Computed values

3-hexyne adsorbed on hydroxylated monoclinic HfO2(-111), with 2.3 terminal OH and 2.3 bridging OH per nm², intact molecule, surface coverage 0.76 nm^-2 by HSE06-D3//r²SCAN+rVV10 (remark: not checked against measurements) -> energy of adsorption, negative when adsorption is favorable -1.02 eV
SiCl<sub>3</sub>CH<sub>3</sub> on Si-terminated TiSi(210) (b < c < a setting) by rev-vdW-DF2 (remark: this method missed its lab check) -> E<sub>ad</sub> (negative = bound) -0.62 eV, ΔE<sub>form</sub> (ref. CH<sub>4</sub>(g), SiH<sub>4</sub>(g), HCl(g), H<sub>2</sub>(g)) -3.00 eV
atomic S adsorbed on bare anatase TiO2(101), 0.86/nm² coverage by rev-vdW-DF2//r²SCAN+rVV10 (remark: not checked against measurements) -> energy of adsorption, negative when adsorption is favorable -1.98 eV
CH<sub>2</sub>F<sub>2</sub>/β-Si<sub>3</sub>N<sub>4</sub>(0001) adsorption system with site densities of 6.0 per nm² for NH<sub>2</sub> and 6.0 per nm² for NH, intact molecule, surface coverage 0.67 nm^-2 by ωB97M-V//r²SCAN+rVV10 (remark: not checked against measurements) -> energy of adsorption, negative when adsorption is favorable -0.40 eV